First-principles data

Compound, Symmetry, System, Theory, Remark, Substitution energy [eV]
Sb₂SeTe₂, "P1̄, no. 2", "As-on-Se substitution (6-fold site), 1 out of 6", OFR2, doubtful: it includes the strain energy of another functional's geometry, 1.0
HfNbCr4, F-43m, "Co substituting for Cr, 1 in 16", r2SCAN, -, 0.1